First-principles data

compound & space group & functional & formation energy per atom [eV/atom] \\
\hline
strontium zirconium hafnium oxide Sr$_2$ZrHfO$_6$ & P4/mmm, #123 & DFT-PBEsol & -3.59 \\